Relaxed structures from a DFT study of an O vacancy near the interface of amorphous Al2O3 on ZnO(11-20)

They can include metastable forms and reference structures, such as a clean host or a free molecule. Learned potentials proposed many of the starting structures, and made any amorphous part.

A reaction's end (Al50H2O138Zn64, charge +2), relaxed in r2SCAN:
254
Lattice="11.2082 0 0 0 10.4233 0 0 0 24.4161" pbc="T T T"
Zn 7.51 2.714 0.203
O 3.933 7.178 0.52
O 9.683 1.751 0.588
Zn 3.803 5.18 0.584
O 7.56 10.066 0.584
Zn 9.552 10.221 0.572
O 7.55 4.609 0.691
Zn 1.976 7.93 0.742
O 3.772 2.1 0.847
Zn 1.853 2.623 0.777
O 1.856 4.626 0.753
O 9.462 7.285 0.849
Zn 7.635 7.941 0.793
O 1.994 9.825 0.83
Zn 3.739 0.091 0.907
Zn 9.307 5.253 0.914
O 6.707 2.119 2.205
Zn 10.332 2.549 2.241
Zn 6.607 5.245 2.167
Zn 4.809 7.843 2.229
Zn 1.014 0.002 2.344
Zn 6.715 0.168 2.26
O 4.714 4.685 2.284
O 4.869 9.827 2.339
O 1.021 1.989 2.389
Zn 4.865 2.713 2.376
O 10.382 4.544 2.387
Zn 1.006 5.26 2.424
O 1.118 7.207 2.44
O 6.67 7.228 2.368
Zn 10.479 7.846 2.408
O 10.365 9.799 2.35
Zn 7.61 2.658 3.833
Zn 3.878 0.034 3.921
Zn 9.482 0.046 3.946
O 9.465 2.022 3.949
O 7.578 4.638 3.909
Zn 3.786 5.272 3.891
O 3.908 7.24 3.915
Zn 7.643 7.893 3.919
O 7.61 9.856 3.886
O 3.895 2.017 3.95
Zn 2.007 2.588 3.965
O 1.981 4.571 3.982
Zn 9.455 5.228 3.978
O 9.478 7.198 4.008
Zn 2.033 7.883 4.014
O 2.013 9.846 3.994
Zn 6.415 5.448 5.131
O 6.698 2.015 5.515
Zn 10.432 2.605 5.543
O 4.763 4.623 5.547
Zn 6.658 10.406 5.478
Zn 1.092 0.029 5.602
O 1.089 2.005 5.617
Zn 4.815 2.63 5.559
O 10.412 4.596 5.601
Zn 1.118 5.218 5.591
O 1.09 7.193 5.634
O 6.691 7.277 5.603
Zn 4.774 7.886 5.557
Zn 10.447 7.857 5.567
O 4.804 9.841 5.559
O 10.424 9.821 5.575
H 7.584 4.38 7.08
H 7.642 5.133 7.117
Zn 3.872 0.028 7.178
O 3.913 2.006 7.181
Zn 7.657 2.009 7.15
O 9.555 1.96 7.208
Zn 2.031 2.604 7.237
O 2.007 4.587 7.232
Zn 3.861 5.234 7.196
O 3.9 7.201 7.182
O 9.5 7.217 7.229
Zn 7.639 7.893 7.222
O 2.018 9.796 7.213
O 7.64 9.892 7.161
Zn 9.963 5.362 7.274
Zn 2.018 7.823 7.256
Zn 9.59 10.358 7.252
O 6.737 1.94 8.813
Zn 4.864 2.576 8.796
O 4.811 4.569 8.802
Zn 4.804 7.84 8.807
O 4.832 9.794 8.762
O 1.158 1.967 8.881
Zn 10.487 2.53 8.859
O 10.469 4.52 8.881
Zn 1.162 5.153 8.925
O 1.12 7.135 8.88
O 6.727 7.221 8.857
Zn 10.48 7.815 8.887
O 10.459 9.77 8.885
Zn 6.694 10.341 8.887
Zn 1.12 10.412 8.861
Zn 6.492 5.354 9.159
O 7.68 4.499 10.325
O 3.995 1.959 10.412
Zn 7.737 2.506 10.418
O 3.959 7.111 10.413
O 9.549 7.08 10.429
O 2.047 9.713 10.412
O 7.702 9.717 10.398
Zn 3.881 10.402 10.395
O 9.592 1.851 10.461
Zn 2.115 2.533 10.538
O 2.037 4.524 10.52
Zn 3.874 5.138 10.499
Zn 2.082 7.755 10.499
Zn 7.712 7.772 10.542
Zn 9.556 5.099 10.566
Zn 9.58 10.281 10.619
O 4.926 9.723 11.894
O 6.805 1.827 12.047
Zn 10.663 2.356 12.057
Zn 4.904 2.492 12.102
O 10.543 4.333 12.091
O 4.928 4.516 12.078
Zn 6.823 5.082 12.09
Zn 10.472 7.598 12.118
Zn 4.871 7.746 12.07
O 1.327 1.764 12.168
O 1.228 7.141 12.244
O 6.731 7.062 12.228
O 10.548 9.576 12.212
Zn 1.21 10.227 12.189
Zn 6.8 10.221 12.156
Zn 1.161 5.082 12.282
O 8.045 4.098 13.12
O 9.211 6.47 13.17
O 8.118 9.22 13.15
O 2.692 9.383 13.201
O 9.325 1.513 13.418
O 3.76 1.589 13.383
Al 7.781 2.423 13.444
O 2.503 4.141 13.362
O 3.767 6.766 13.392
Al 4.17 10.305 13.508
Al 4.018 5.013 13.603
Al 7.867 7.54 13.593
Al 2.304 7.74 13.598
Al 9.682 4.806 13.675
Al 2.212 2.38 13.812
Al 9.607 9.912 13.926
O 0.577 2.87 14.361
O 0.218 5.537 14.363
O 5.616 9.965 14.378
O 11.119 0.241 14.609
O 6.801 1.99 14.824
O 9.936 8.293 14.835
Al 10.408 1.929 14.86
O 4.939 4.211 14.85
O 9.524 3.689 15.099
O 1.383 8.113 15.103
Al 11.17 7.061 15.192
Al 1.275 4.33 15.334
O 7.509 7.303 15.326
Al 6.808 0.26 15.386
O 8.568 10.371 15.503
O 2.458 0.376 15.677
O 2.74 5.534 15.696
Al 1.015 9.857 15.724
O 2.532 2.975 15.753
Al 6.179 3.213 15.96
Al 3.796 4.144 16.257
O 6.884 4.849 16.256
O 4.965 7.713 16.312
Al 8.962 7.755 16.288
Al 6.286 6.51 16.433
O 10.146 1.794 16.616
O 10.302 6.626 16.656
Al 9.966 3.548 16.813
Al 3.186 1.494 16.855
O 4.666 2.675 16.925
O 0.367 4.339 16.906
Al 3.439 6.741 16.976
O 6.331 0.071 17.058
Al 9.454 0.159 17.094
O 11.11 9.722 17.209
O 7.296 2.743 17.359
O 4.565 5.376 17.451
Al 5.028 9.115 17.624
O 1.729 6.814 17.728
O 8.713 8.791 17.671
O 3.931 0.054 17.843
Al 7.437 4.58 17.923
Al 0.184 5.903 18.006
O 7.213 6.591 17.991
Al 7.025 1.255 18.229
O 9.204 4.437 18.166
O 2.15 1.603 18.411
O 3.886 7.881 18.41
O 8.673 0.724 18.623
O 2.78 4.161 18.843
Al 7.591 8.094 18.873
Al 11.115 9.036 18.868
Al 4.505 4.502 19.031
Al 1.324 3.051 19.087
O 10.691 7.312 19.129
Al 2.366 7.661 19.149
O 6.145 9.107 19.14
Al 2.832 0.152 19.192
O 6.263 4.181 19.23
O 1.64 9.253 19.311
O 10.863 2.392 19.361
O 0.402 4.758 19.437
Al 9.972 3.951 19.762
O 6.282 1.479 19.913
Al 9.681 1.263 20.082
O 10.389 9.951 20.2
O 8.642 2.779 20.319
Al 5.723 10.261 20.44
Al 6.965 3.135 20.512
O 2.179 6.655 20.492
O 8.152 7.731 20.501
Al 9.8 6.963 20.639
Al 2.303 4.815 20.651
O 3.917 10.314 20.655
O 4.176 4.738 20.774
O 1.778 3.036 20.859
O 9.467 5.238 20.913
O 6.863 4.381 21.806
O 11.024 7.626 21.778
O 6.637 9.654 21.835
O 1.377 0.171 22.039
O 10.14 1.181 21.979
Al 10.876 9.935 21.962
Al 5.27 5.09 22.091
O 5.447 6.85 22.142
Al 1.597 7.092 22.145
Al 7.096 7.787 22.108
Al 1.642 1.979 22.198
Al 3.132 10.119 22.328
O 1.827 5.27 22.36
Al 8.622 4.945 22.495
O 2.919 8.278 22.548
O 3.291 1.585 22.731
O 8.458 6.79 22.804
O 8.771 3.304 23.111
Al 10.114 2.28 23.365
Al 4.568 7.928 23.398
O 0.67 2.802 23.493
O 4.622 4.184 23.505
Al 10.221 7.356 23.548
O 10.168 9.22 23.451
O 6.114 1.579 23.64
O 10.291 5.316 23.597
O 4.508 9.818 23.572
Al 6.353 10.166 23.594
Al 4.545 2.408 23.664
Al 0.832 5.052 23.753
O 6.376 8.255 23.813
O 0.867 6.974 23.923

A reaction's end (Al50H2O138Zn64, charge +2), relaxed in r2SCAN:
254
Lattice="11.2082 0 0 0 10.4233 0 0 0 24.4161" pbc="T T T"
Zn 7.509 2.696 0.254
O 3.936 7.178 0.524
O 9.674 1.754 0.59
Zn 3.827 5.181 0.596
O 7.559 10.056 0.595
Zn 9.545 10.223 0.561
Zn 1.985 7.938 0.74
Zn 1.857 2.628 0.779
O 1.874 4.631 0.758
O 9.465 7.273 0.842
Zn 7.63 7.924 0.8
O 1.993 9.832 0.834
Zn 3.742 0.089 0.914
O 3.774 2.099 0.853
O 7.576 4.538 0.881
Zn 9.31 5.233 0.851
O 6.691 2.082 2.232
Zn 10.329 2.538 2.246
Zn 4.807 7.83 2.241
Zn 1.018 0.018 2.347
Zn 6.709 0.133 2.278
O 4.708 4.671 2.305
Zn 6.599 5.235 2.311
O 4.858 9.813 2.348
O 10.368 9.817 2.34
O 1.026 2.005 2.398
Zn 4.862 2.7 2.388
O 10.421 4.542 2.356
Zn 1.045 5.27 2.429
O 1.117 7.214 2.444
O 6.671 7.219 2.379
Zn 10.489 7.873 2.381
Zn 7.597 2.64 3.835
Zn 9.398 5.345 3.756
Zn 3.891 0.027 3.942
Zn 9.465 0.006 3.948
O 9.461 1.995 3.943
Zn 3.872 5.265 3.946
O 3.894 7.235 3.924
O 7.595 9.84 3.91
O 3.899 2.014 3.97
Zn 2.022 2.588 3.971
O 1.996 4.582 4.012
O 9.476 7.247 3.994
Zn 2.038 7.904 4.005
Zn 7.589 7.873 3.968
O 2.013 9.859 3.997
O 7.587 4.627 4.058
O 6.706 2.021 5.532
H 9.001 4.175 5.463
Zn 6.662 10.421 5.515
Zn 1.094 0.004 5.615
O 1.111 2.003 5.624
Zn 10.456 2.439 5.556
Zn 4.822 2.63 5.58
O 9.918 4.456 5.648
O 4.804 4.621 5.592
Zn 1.373 5.328 5.64
Zn 6.612 5.311 5.578
O 1.078 7.211 5.64
O 6.69 7.249 5.632
Zn 10.414 7.838 5.607
Zn 4.795 7.85 5.566
O 4.81 9.818 5.566
O 10.42 9.816 5.586
Zn 3.892 0.005 7.194
O 9.541 1.934 7.221
O 3.92 1.987 7.194
Zn 7.646 2.15 7.179
H 7.585 4.84 7.208
O 3.885 7.181 7.185
O 9.477 7.211 7.235
Zn 7.614 7.907 7.248
O 2.021 9.805 7.224
O 7.628 9.883 7.17
Zn 2.046 2.573 7.266
O 2.011 4.563 7.254
Zn 3.893 5.213 7.251
Zn 2.028 7.844 7.293
Zn 9.554 10.342 7.272
Zn 9.424 5.295 7.421
O 6.736 1.928 8.827
Zn 4.871 2.578 8.814
O 10.42 4.517 8.844
O 4.889 4.563 8.799
Zn 6.726 5.208 8.766
O 6.728 7.169 8.849
Zn 4.837 7.789 8.818
O 4.839 9.757 8.767
O 1.143 1.963 8.889
Zn 10.474 2.53 8.867
Zn 1.09 5.155 8.918
O 1.115 7.13 8.879
Zn 10.472 7.789 8.877
O 10.456 9.749 8.884
Zn 6.695 10.341 8.89
Zn 1.105 10.407 8.878
O 7.674 4.498 10.275
O 3.986 1.941 10.409
Zn 7.738 2.516 10.427
O 3.949 7.106 10.415
O 9.547 7.06 10.425
O 2.043 9.703 10.412
O 7.698 9.68 10.39
Zn 3.881 10.381 10.39
O 9.586 1.833 10.462
Zn 2.118 2.544 10.539
O 2.053 4.533 10.481
Zn 3.923 5.133 10.456
Zn 2.082 7.743 10.501
Zn 7.687 7.72 10.514
Zn 9.542 5.079 10.574
Zn 9.567 10.26 10.615
O 4.925 9.715 11.896
O 6.801 1.814 12.044
Zn 6.817 5.073 12.005
Zn 10.658 2.345 12.052
Zn 4.902 2.478 12.097
O 10.556 4.327 12.08
O 4.925 4.499 12.063
Zn 10.467 7.593 12.108
Zn 4.871 7.735 12.064
Zn 6.803 10.206 12.137
O 1.324 1.762 12.162
O 6.726 7.05 12.225
O 1.225 7.135 12.242
O 10.544 9.571 12.21
Zn 1.208 10.221 12.187
Zn 1.176 5.079 12.253
O 8.046 4.096 13.073
O 9.212 6.471 13.169
O 8.111 9.217 13.155
O 2.687 9.378 13.204
O 9.32 1.508 13.414
O 3.753 1.583 13.381
Al 7.778 2.427 13.434
O 2.499 4.14 13.354
O 3.766 6.758 13.389
Al 4.168 10.299 13.505
Al 4.025 5.004 13.579
Al 7.858 7.532 13.583
Al 2.303 7.732 13.596
Al 9.679 4.803 13.655
Al 2.207 2.379 13.802
Al 9.603 9.909 13.921
O 0.571 2.868 14.355
O 0.212 5.533 14.355
O 5.603 9.962 14.389
O 11.116 0.24 14.607
O 6.8 1.992 14.818
O 4.931 4.206 14.842
O 9.939 8.299 14.834
Al 10.404 1.926 14.852
O 9.508 3.689 15.08
O 1.378 8.107 15.101
Al 11.163 7.057 15.18
Al 1.271 4.332 15.321
O 7.511 7.306 15.324
Al 6.805 0.259 15.38
O 8.565 10.37 15.504
O 2.451 0.368 15.691
O 2.526 2.974 15.747
O 2.73 5.535 15.697
Al 1.01 9.851 15.72
Al 6.17 3.213 15.952
Al 3.788 4.147 16.245
O 6.874 4.851 16.248
O 4.963 7.713 16.312
Al 8.963 7.768 16.281
Al 6.287 6.516 16.425
O 10.137 1.803 16.61
O 10.297 6.63 16.651
Al 9.957 3.558 16.792
Al 3.179 1.497 16.855
O 4.657 2.681 16.925
O 0.358 4.343 16.892
Al 3.434 6.742 16.971
O 6.33 0.067 17.054
Al 9.45 0.167 17.09
O 11.105 9.731 17.211
O 7.284 2.742 17.355
O 4.554 5.374 17.449
Al 5.024 9.118 17.62
O 1.727 6.818 17.726
O 8.709 8.791 17.673
O 3.936 0.062 17.851
Al 7.427 4.58 17.913
Al 0.184 5.907 17.992
O 7.204 6.587 17.993
Al 7.019 1.253 18.222
O 9.192 4.431 18.153
O 2.148 1.609 18.418
O 3.881 7.886 18.408
O 8.67 0.73 18.623
O 2.772 4.167 18.855
Al 7.587 8.09 18.872
Al 11.114 9.048 18.869
Al 4.499 4.498 19.022
Al 1.318 3.056 19.091
O 10.696 7.324 19.122
Al 2.361 7.664 19.146
O 6.142 9.105 19.141
Al 2.832 0.156 19.194
O 6.257 4.18 19.224
O 1.639 9.258 19.317
O 10.86 2.391 19.365
O 0.389 4.761 19.422
Al 9.966 3.952 19.743
O 6.28 1.477 19.911
Al 9.673 1.269 20.081
O 10.388 9.96 20.209
O 8.639 2.786 20.329
Al 5.721 10.259 20.44
Al 6.956 3.132 20.498
O 2.179 6.656 20.491
O 8.154 7.732 20.504
Al 9.807 6.967 20.622
Al 2.313 4.817 20.654
O 3.915 10.319 20.661
O 4.182 4.732 20.773
O 1.766 3.047 20.867
O 9.46 5.244 20.889
O 6.862 4.38 21.796
O 11.022 7.605 21.78
O 6.633 9.654 21.839
O 10.127 1.199 21.991
Al 10.871 9.959 21.969
O 1.374 0.184 22.05
Al 5.27 5.089 22.089
O 5.444 6.849 22.144
Al 1.602 7.095 22.143
Al 7.093 7.785 22.108
Al 1.643 1.99 22.206
Al 3.131 10.126 22.332
Al 8.612 4.946 22.449
O 1.851 5.276 22.368
O 2.919 8.285 22.551
O 3.293 1.594 22.736
O 8.438 6.768 22.812
O 8.76 3.344 23.157
Al 10.105 2.303 23.373
Al 4.568 7.93 23.401
O 10.164 9.217 23.443
O 0.668 2.812 23.503
O 4.639 4.185 23.512
Al 10.227 7.35 23.538
O 10.312 5.326 23.573
O 4.508 9.821 23.578
Al 6.355 10.163 23.601
O 6.121 1.577 23.658
Al 4.553 2.409 23.672
Al 0.852 5.062 23.757
O 6.376 8.252 23.817
O 0.876 6.981 23.927

A reaction's end (Al50H2O138Zn64, charge +2), relaxed in r2SCAN:
254
Lattice="11.2082 0 0 0 10.4233 0 0 0 24.4161" pbc="T T T"
Zn 7.51 2.709 0.209
O 3.934 7.175 0.519
O 9.681 1.749 0.587
Zn 3.806 5.178 0.585
O 7.559 10.062 0.584
Zn 9.552 10.218 0.57
O 7.554 4.598 0.713
Zn 1.977 7.928 0.741
O 3.772 2.098 0.846
Zn 1.853 2.621 0.776
O 1.857 4.624 0.752
O 9.462 7.282 0.847
Zn 7.633 7.937 0.793
O 1.995 9.822 0.829
Zn 3.739 0.088 0.906
Zn 9.308 5.251 0.912
O 6.706 2.115 2.207
Zn 10.331 2.547 2.24
Zn 6.609 5.238 2.186
Zn 4.81 7.838 2.229
Zn 1.014 0 2.342
Zn 6.715 0.163 2.261
O 4.715 4.682 2.286
O 4.869 9.823 2.338
O 10.366 9.796 2.349
O 1.021 1.986 2.387
Zn 4.865 2.709 2.376
O 10.383 4.541 2.387
Zn 1.007 5.257 2.423
O 1.118 7.204 2.439
O 6.671 7.222 2.369
Zn 10.48 7.844 2.406
Zn 7.607 2.648 3.836
Zn 3.878 0.032 3.919
Zn 9.483 0.044 3.945
O 3.894 2.014 3.949
O 9.466 2.02 3.948
O 7.578 4.632 3.94
Zn 3.784 5.267 3.893
O 3.908 7.235 3.914
Zn 7.645 7.891 3.917
O 7.612 9.852 3.884
Zn 2.006 2.584 3.964
O 1.979 4.567 3.983
Zn 9.458 5.224 3.977
O 9.479 7.194 4.006
Zn 2.033 7.879 4.012
O 2.014 9.842 3.993
Zn 6.405 5.458 5.146
O 6.696 1.998 5.512
Zn 10.434 2.598 5.545
O 4.761 4.616 5.548
Zn 6.662 10.395 5.484
Zn 1.092 0.025 5.601
O 1.091 2.002 5.615
Zn 4.82 2.622 5.557
O 10.407 4.591 5.606
Zn 1.113 5.213 5.591
O 1.092 7.188 5.631
O 6.687 7.283 5.599
Zn 4.768 7.888 5.556
Zn 10.449 7.856 5.563
O 4.802 9.84 5.558
O 10.425 9.818 5.572
H 7.882 4.41 6.635
Zn 7.657 2.022 7.149
Zn 3.871 0.027 7.177
O 9.557 1.947 7.205
O 3.913 2.004 7.18
Zn 2.031 2.6 7.235
O 2.006 4.584 7.231
Zn 3.858 5.23 7.195
O 3.9 7.197 7.182
O 9.509 7.223 7.229
Zn 7.642 7.87 7.22
O 2.018 9.792 7.212
O 7.641 9.872 7.16
Zn 9.584 10.349 7.25
Zn 9.956 5.369 7.279
Zn 2.017 7.819 7.254
H 7.685 4.491 7.362
O 6.737 1.932 8.811
Zn 4.868 2.57 8.794
O 4.814 4.565 8.799
Zn 4.8 7.842 8.805
O 4.832 9.794 8.76
O 1.158 1.964 8.88
Zn 10.486 2.524 8.852
O 10.469 4.515 8.878
Zn 1.16 5.15 8.923
O 1.122 7.131 8.88
O 6.724 7.225 8.861
Zn 10.484 7.816 8.888
O 10.461 9.769 8.885
Zn 6.698 10.333 8.879
Zn 1.121 10.41 8.859
Zn 6.482 5.367 9.163
O 7.679 4.497 10.308
O 3.996 1.959 10.41
Zn 7.736 2.501 10.413
O 3.961 7.107 10.411
O 9.551 7.076 10.427
O 2.049 9.711 10.41
O 7.704 9.717 10.396
Zn 3.882 10.402 10.393
O 9.592 1.851 10.459
Zn 2.115 2.531 10.536
O 2.037 4.522 10.518
Zn 3.873 5.134 10.497
Zn 2.084 7.754 10.498
Zn 7.717 7.774 10.542
Zn 9.558 5.096 10.561
Zn 9.582 10.282 10.616
O 4.927 9.721 11.893
O 6.805 1.826 12.045
Zn 10.664 2.355 12.053
Zn 4.905 2.49 12.101
O 10.545 4.332 12.088
O 4.93 4.515 12.074
Zn 6.825 5.08 12.083
Zn 10.473 7.596 12.117
Zn 4.872 7.744 12.068
O 1.327 1.763 12.166
O 1.23 7.139 12.242
O 6.732 7.059 12.225
O 10.549 9.575 12.21
Zn 1.211 10.225 12.187
Zn 6.801 10.22 12.152
Zn 1.163 5.081 12.28
O 8.049 4.095 13.109
O 8.118 9.219 13.148
O 9.211 6.468 13.168
O 2.692 9.381 13.2
O 9.326 1.511 13.415
O 3.76 1.587 13.381
Al 7.783 2.421 13.441
O 2.505 4.14 13.359
O 3.768 6.764 13.389
Al 4.171 10.304 13.507
Al 4.02 5.012 13.599
Al 7.868 7.539 13.591
Al 2.305 7.739 13.597
Al 9.684 4.804 13.671
Al 2.212 2.379 13.81
Al 9.607 9.911 13.924
O 0.577 2.87 14.358
O 0.218 5.536 14.36
O 5.616 9.964 14.377
O 11.12 0.24 14.607
O 6.803 1.99 14.822
O 4.939 4.209 14.848
O 9.937 8.292 14.832
Al 10.409 1.927 14.857
O 9.521 3.688 15.094
O 1.383 8.112 15.102
Al 11.17 7.06 15.189
Al 1.275 4.329 15.331
O 7.51 7.302 15.325
Al 6.809 0.259 15.384
O 8.568 10.369 15.501
O 2.457 0.375 15.676
O 2.74 5.533 15.693
Al 1.015 9.855 15.722
O 2.532 2.974 15.751
Al 6.179 3.211 15.958
Al 3.796 4.143 16.255
O 6.884 4.848 16.254
O 4.965 7.712 16.31
Al 8.963 7.756 16.286
Al 6.286 6.509 16.431
O 10.145 1.794 16.613
O 10.302 6.625 16.653
Al 9.964 3.548 16.808
Al 3.185 1.493 16.854
O 4.666 2.673 16.922
O 0.366 4.338 16.902
Al 3.439 6.74 16.974
O 6.332 0.069 17.056
Al 9.454 0.159 17.092
O 11.11 9.722 17.207
O 7.295 2.741 17.357
O 4.564 5.374 17.45
Al 5.028 9.114 17.623
O 1.729 6.812 17.726
O 8.713 8.79 17.669
O 3.932 0.052 17.842
Al 7.436 4.578 17.921
Al 0.184 5.902 18.004
O 7.212 6.589 17.99
Al 7.025 1.253 18.227
O 9.202 4.435 18.163
O 2.15 1.602 18.41
O 3.886 7.879 18.409
O 8.673 0.724 18.622
O 2.78 4.16 18.843
Al 7.591 8.091 18.872
Al 11.115 9.035 18.867
Al 4.505 4.5 19.029
Al 1.324 3.049 19.087
O 10.692 7.311 19.127
Al 2.366 7.659 19.147
O 6.145 9.105 19.138
Al 2.832 0.15 19.191
O 6.262 4.179 19.228
O 1.64 9.252 19.31
O 10.863 2.389 19.36
O 0.401 4.756 19.433
Al 9.971 3.949 19.759
O 6.282 1.477 19.912
Al 9.68 1.262 20.081
O 10.389 9.95 20.199
O 8.642 2.777 20.318
Al 5.724 10.258 20.44
Al 6.964 3.133 20.51
O 2.179 6.653 20.491
O 8.152 7.729 20.5
Al 9.8 6.961 20.636
Al 2.304 4.813 20.651
O 3.917 10.312 20.654
O 4.177 4.736 20.773
O 1.777 3.035 20.858
O 9.467 5.236 20.91
O 6.864 4.38 21.804
O 11.024 7.622 21.777
O 6.637 9.652 21.834
O 1.377 0.17 22.038
O 10.139 1.181 21.979
Al 10.876 9.934 21.962
Al 5.271 5.087 22.09
O 5.447 6.848 22.141
Al 1.598 7.09 22.143
Al 7.095 7.784 22.107
Al 1.642 1.977 22.197
Al 3.132 10.117 22.327
O 1.828 5.268 22.36
Al 8.623 4.943 22.49
O 2.919 8.277 22.547
O 3.291 1.583 22.73
O 8.456 6.786 22.804
O 8.769 3.305 23.114
Al 10.113 2.28 23.365
Al 4.568 7.926 23.397
O 10.167 9.218 23.448
O 0.67 2.8 23.492
O 4.623 4.182 23.504
Al 10.221 7.354 23.546
O 6.115 1.576 23.641
O 10.292 5.315 23.595
O 4.509 9.816 23.57
Al 6.354 10.164 23.593
Al 4.546 2.406 23.664
Al 0.834 5.052 23.753
O 6.376 8.252 23.812
O 0.867 6.973 23.922
